DFT results

HSEsol gives a freestanding sheet of ordered InTe₀.₅Se₀.₅ (remark: doubtful) an electron affinity of 4.2 eV.

r²SCAN+rVV10 predicts that a freestanding sheet of Mo₂S₂SeTe (strained +2.4% along both in-plane axes) (remark: doubtful) has an electron affinity of 4.7 eV.

DFT (PBEsol) predicts that a freestanding sheet of bismuth(III) oxyiodide (BiOI) has an electron affinity of 4.7 eV.

r²SCAN+rVV10 predicts that a freestanding sheet of W₂S₂SeTe (remark: doubtful) has an electron affinity of 4.1 eV.

r2SCAN meta-GGA predicts that a sheet of Bi2O2ClBr (+2% biaxial strain in its plane) has an electron affinity of 4.9 eV.

HSE06@PBE gives a freestanding sheet of HfSn₂S₆ (strained +1.2% along both in-plane axes) an electron affinity of 5.4 eV.

DFT-LDA gives a freestanding sheet of GeBiSbTe₄ (remark: doubtful) an electron affinity of 5.1 eV.

HSE03 gives a freestanding sheet of copper dichloride (CuCl₂) (uniaxial strain ε_yy = +1.2%, y in-plane and ⊥ shortest lattice vector) (remark: doubtful: this k-mesh is coarse for a metal) an electron affinity of 5.6 eV.

PBEsol+U predicts that a freestanding sheet of CeNI has an electron affinity of 4.7 eV.

DFT-LDA predicts that a freestanding sheet of ordered GeSe₀.₅Te₀.₅ (remark: doubtful) has an electron affinity of 3.8 eV.

r2SCAN meta-GGA predicts that a freestanding sheet of InSiTe₃ (strained -3% along both in-plane axes) has an electron affinity of 4.2 eV.

DFT-LDA predicts that a freestanding sheet of BiSbTe₃ (+4% uniaxial strain along the shortest lattice vector) has an electron affinity of 4.8 eV.

DFT-LDA gives a freestanding sheet of ordered In₀.₇₅Ga₀.₂₅Te an electron affinity of 4.4 eV.

N12-SX predicts that a sheet of HfZrTi2Se8 (+1% uniaxial strain in its plane, at right angles to a shortest lattice vector, other dimensions held) has an electron affinity of 5.0 eV.

DFT (PBEsol) predicts that a sheet of AlOCl has an electron affinity of 1.9 eV.

WC gives a sheet of InGaSSe (-0.75% biaxial strain in its plane) an electron affinity of 3.6 eV.

HSE06 hybrid DFT predicts that a freestanding sheet of ordered Hf₀.₇₅Ti₀.₂₅Se₂ has an electron affinity of 5.1 eV.

r2SCAN meta-GGA gives a freestanding sheet of chromium(III) oxide chloride (CrOCl) (uniaxial strain ε_yy = -1%, y in-plane and ⊥ shortest lattice vector) an electron affinity of 4.9 eV.

r2SCAN meta-GGA predicts that a freestanding sheet of stannic sulfide (SnS₂) (strained +1% along both in-plane axes) has an electron affinity of 5.2 eV.

HSE06 hybrid DFT predicts that a freestanding sheet of ScSb₃Se₄Te₂ (uniaxial strain ε_yy = +1%, y in-plane and ⊥ shortest lattice vector) (remark: doubtful) has an electron affinity of 4.7 eV.

HSE06 hybrid DFT gives a sheet of Sn2SeTe an electron affinity of 3.3 eV.

rev-vdW-DF2 gives a sheet of AlSe (+1% biaxial strain in its plane) an electron affinity of 4.0 eV.

DFT (PBEsol) predicts that a freestanding sheet of CdSn₅O₆ (remark: doubtful) has an electron affinity of 3.3 eV.

HSE06@PBE predicts that a freestanding sheet of Sn₃S₄Se₂ (strained +0.75% along both in-plane axes) has an electron affinity of 5.0 eV.